Computed values

Formula; Space group; Case; Functional; Isotropic ¹⁴N hyperfine coupling a [MHz]; Axial ¹⁴N hyperfine coupling b (A∥ = a + 2b) [MHz]; Quadrupole coupling eQVzz/h of ¹⁴N [MHz]; Net spin on the atom (in its Voronoi cell) [electrons]; Net s spin on the atom (in its PAW sphere) [electrons]; Net p spin on the atom (in its PAW sphere) [electrons]
wurtzite AlN; P63mc; Pt on Al's site, charge 0, spin 3/2, about C3v symmetry, nucleus: N with 4 Al at 1.89 to 1.91 Å, 3.11 Å from the atom with the most spin; HSE; 2.00; 0.49; 0.06; 0.030; 0.002; 0.018